First-principles data

Calculations on a free-standing (001) film of 6 cation layers cut from monoclinic (P21/c) HfO2 (with 2 NH3 taken up on each face per 26 Å² cell) with HSE06 on r2SCAN+rVV10 geometries (remark: not checked against measurements; sensitive to the arrangement of H; the k-mesh can miss a band edge) yield an E_ea relative to the bulk conduction-band edge (mean of both sides) of -0.45 eV.

Calculations on a free-standing (100) film of 6 cation layers cut from monoclinic (P21/c) ZrO2 (with 1 × (3 O replaced by 2 N) on each face per 28 Å² cell) with HSE06 on r2SCAN+rVV10 geometries (remark: not checked against measurements; the k-mesh can miss a band edge) yield an E_ea relative to the bulk conduction-band edge (mean of both sides) of 1.29 eV.

With r2SCAN+rVV10, we obtain for a free-standing (101) film of 5 cation layers cut from tetragonal (P42/nmc) Hf0.5Zr0.5O2 (indexed on a 3.6 × 3.6 × 5.2 Å cell, Hf and Zr in alternate planes, with 3 H2O taken up on each face per 45 Å² cell) (remark: not checked against measurements; it may have no barrier to the lower form; sensitive to the arrangement of H; only metastable; the k-mesh can miss a band edge) a bulk-based electron affinity of the surface with the higher vacuum level of 1.69 eV and a depth of the bulk conduction band minimum below vacuum on the lower-vacuum-level side of 1.39 eV.